compound & symmetry & theory & result \\
\hline
SrYSe2F & P4/nmm & r2SCAN meta-GGA & EFG Vzz (Sr) 2.68 ×10²¹ V/m²; Sr-site field-gradient asymmetry parameter 0.00; modulus of the strontium nuclear quadrupole coupling e²Qq/h 19.7 MHz; highest Sr NQR frequency 3.29 MHz; EFG Vzz (Y) -8.66 ×10²¹ V/m²; Y-site field-gradient asymmetry parameter 0.00 \\
Ca8IrGa2 & C2/m & r2SCAN meta-GGA & EFG Vzz (Ga) -5.08 ×10²¹ V/m²; Ga-site field-gradient asymmetry parameter 0.72; modulus of the gallium nuclear quadrupole coupling e²Qq/h 21.0 MHz; highest Ga NQR frequency 11.4 MHz \\
TiNbSnC & P3̄m1 & r2SCAN meta-GGA & EFG Vzz (Ti) 2.32 ×10²¹ V/m²; Ti-site field-gradient asymmetry parameter 0.00; modulus of the titanium nuclear quadrupole coupling e²Qq/h 13.8 MHz; highest Ti NQR frequency 2.97 MHz; EFG Vzz (Nb) 2.26 ×10²¹ V/m²; Nb-site field-gradient asymmetry parameter 0.00 \\
HfTi5In6 & Immm & r2SCAN meta-GGA & EFG Vzz (Hf) 10.2 ×10²¹ V/m²; Hf-site field-gradient asymmetry parameter 0.33; modulus of the hafnium nuclear quadrupole coupling e²Qq/h 828 MHz; highest Hf NQR frequency 175 MHz \\
W5Mo6Cr & Immm & r2SCAN meta-GGA & EFG Vzz (Cr) -0.14 ×10²¹ V/m²; Cr-site field-gradient asymmetry parameter 0.12; modulus of the chromium nuclear quadrupole coupling e²Qq/h 0.495 MHz; highest Cr NQR frequency 0.248 MHz \\
Ba2NpTiO6 & Fm-3m & r2SCAN+U & EFG Vzz (Ba) 0.00 ×10²¹ V/m²; EFG Vzz (Ti) 0.00 ×10²¹ V/m²; EFG Vzz (O) 0.72 ×10²¹ V/m²; O-site field-gradient asymmetry parameter 0.00; modulus of the oxygen nuclear quadrupole coupling e²Qq/h 0.445 MHz; highest O NQR frequency 0.133 MHz \\
LaNi2GeP & I4mm & r2SCAN meta-GGA & EFG Vzz (P) 5.59 ×10²¹ V/m²; P-site field-gradient asymmetry parameter 0.00 \\
Sm3Co4Ge13 & Pm-3n & r2SCAN meta-GGA & EFG Vzz (Co) 2.70 ×10²¹ V/m²; Co-site field-gradient asymmetry parameter 0.00; modulus of the cobalt nuclear quadrupole coupling e²Qq/h 27.5 MHz; highest Co NQR frequency 5.89 MHz \\
ReP₃ & Pnma & r2SCAN meta-GGA & EFG Vzz (Re) 38.1 ×10²¹ V/m²; Re-site field-gradient asymmetry parameter 0.40; modulus of the rhenium nuclear quadrupole coupling e²Qq/h 1786 MHz; highest Re NQR frequency 520 MHz \\
Fe2NbS3 & P21/m & r2SCAN+rVV10 & EFG Vzz (Nb) -6.89 ×10²¹ V/m²; Nb-site field-gradient asymmetry parameter 0.45; modulus of the niobium nuclear quadrupole coupling e²Qq/h 53.3 MHz; highest Nb NQR frequency 8.74 MHz \\
MgIn2Bi2 & Cm & r2SCAN+rVV10 & EFG Vzz (Mg) 1.00 ×10²¹ V/m²; Mg-site field-gradient asymmetry parameter 0.51; modulus of the magnesium nuclear quadrupole coupling e²Qq/h 4.79 MHz; highest Mg NQR frequency 1.37 MHz \\
Ni₂Al₅ & C2/c & r2SCAN meta-GGA & EFG Vzz (Ni) 2.04 ×10²¹ V/m²; Ni-site field-gradient asymmetry parameter 0.56; modulus of the nickel nuclear quadrupole coupling e²Qq/h 8.01 MHz; highest Ni NQR frequency 4.21 MHz \\